{"formula": "tetragonal Ag2GaInTe4", "sg": "I-4, #82", "xc": "PBE+D3(BJ)", "average volume per atom [A^3/atom]": 32}
{"formula": "orthorhombic N2TiZr (010)", "sg": "Pmmn, #59", "case": "4.4 Å film", "xc": "r2SCAN", "calculated band gap Eg [eV]": 0.0}
{"formula": "trigonal Al3In2N6Sc", "sg": "P3m1, #156", "xc": "PBE", "remark": "doubtful", "total (electronic + ionic) dielectric constant": 12}
{"formula": "Ga3PAsSb", "sg": "P3m1", "xc": "vdW-DF-cx", "density of electronic states g(E) within roughly 0.2 eV on either side of the Fermi level [states/eV per atom]": 0.025}
{"formula": "monoclinic C2GeSi3", "sg": "P2_1, #4", "case": "neutral missing Ge atom (v_Ge), 24-atom cell, from the pure elements", "xc": "PBEsol", "energy of formation [eV]": 0.9}
{"formula": "orthorhombic Cd3SSe2 (010)", "sg": "Imm2, #44", "case": "6.4 Å film", "xc": "r2SCAN", "electron affinity (EA) [eV]": 3.9}
{"formula": "rhombohedral bismuth sulphide", "sg": "R-3m, #166", "case": "two-dimensional crystal, 2 layers", "xc": "PBEsol", "ionization potential (IP) [eV]": 6.1}
{"formula": "Cu2Ge2Th", "case": "(100)-cut slab, about 8 Å thick (on the ordered crystal's own axes)", "xc": "PBEsol", "density of electronic states g(E) within roughly 0.2 eV on either side of the Fermi level [states/eV per atom]": 0.504}
{"formula": "rhombohedral AgAl", "sg": "R-3m, #166", "xc": "r2SCAN", "density of electronic states g(E) within roughly 0.2 eV on either side of the Fermi level [states/eV per atom]": 0.315}
{"formula": "SnSi4C3Ge2", "sg": "P3m1", "case": "neutral Ge-on-Si antisite (site 1 of 4), 30-atom cell", "xc": "vdW-DF-C09", "density of electronic states g(E) within roughly 0.4 eV on either side of the Fermi level [states/eV per atom]": 0.165}
{"formula": "rhombohedral CLaLuO (11-20)", "sg": "R3m, #160", "case": "7.1 Å film", "xc": "PBEsol", "electron affinity (EA) [eV]": 2.0}
{"formula": "monoclinic N2OSiTi (010)", "sg": "Cc, #9", "case": "11.6 Å film", "xc": "PBEsol", "calculated direct band gap [eV]": 1.879}
{"formula": "rhombohedral CoNiSi4", "sg": "R-3m, #166", "case": "Al-on-Si substitution (Al_Si) (10-fold site), 1 in 16", "xc": "PBE", "density of electronic states g(E) within roughly 0.4 eV on either side of the Fermi level [states/eV per atom]": 0.235}
{"formula": "rhombohedral Al2B6Fe", "sg": "R-3m, #166", "xc": "PBE", "c13 [GPa]": 53.88, "c33 [GPa]": 356.4, "c44 [GPa]": 59.78, "highest spin magnetic moment among all atomic sites [μB]": 1.788, "polycrystalline Poisson's ratio ν (Hill average)": 0.257}
{"formula": "cubic aluminium antimonide", "sg": "F-43m, #216", "case": "Zn-on-Al substitution (Zn_Al), 1 in 16", "xc": "PBEsol", "unit-cell parameter a [Å]": 6.158, "average nearest-neighbor distance at the 4-coordinate dopant site [Å]": 2.615, "change in average atomic volume [%]": -0.500}
{"formula": "tetragonal LaSSbZn", "sg": "P4/nmm, #129", "case": "Sr-on-La substitution (Sr_La), 1 in 8", "xc": "PBE", "density of electronic states g(E) within roughly 0.4 eV on either side of the Fermi level [states/eV per atom]": 0.214}
{"formula": "hexagonal CoCu", "sg": "P-6m2, #187", "xc": "PBEsol", "E_f [eV per atom]": 0.2}
{"formula": "NaCl-type potassium hydride (001)", "case": "11.2 Å film", "xc": "HSE06", "ionization potential (IP) [eV]": 4.6}
{"formula": "Ta2WVO8", "sg": "P2/m", "xc": "LDA", "average distance between Ta and its 6 nearest neighbours [Å]": 2.011}
{"formula": "Hf2TiSe6", "sg": "C2/m", "xc": "r²SCAN+D3(BJ)", "density of electronic states g(E) within roughly 0.4 eV on either side of the Fermi level [states/eV per atom]": 0.124}
{"formula": "GaAlN2", "sg": "Pmn21", "case": "(100) surface, 9.4 Å film", "xc": "PET-MAD-S 1.6 (machine-learned potential)", "γ_surf [J/m²]": 2.2}
{"formula": "gamma′-Ni3Al", "sg": "Pm-3m", "case": "(111) surface, 4.1 Å film", "xc": "r2SCAN", "net magnetic moment μ [Bohr magnetons per atom]": 0.3}
{"formula": "monoclinic CdMgO4Zn2", "sg": "Pm, #6", "case": "neutral missing O atom (v_O) (site 4 of 4), 32-atom cell", "xc": "PBEsol", "average outward breathing displacement of the defect's nearest neighbours [Å]": -0.217, "maximum host-atom displacement [Å]": 0.385}
{"formula": "monoclinic zinc metagermanate", "sg": "C2/c, #15", "xc": "LDA", "remark": "doubtful: it includes the strain energy of another functional's geometry", "E_f [eV per atom]": -1.8}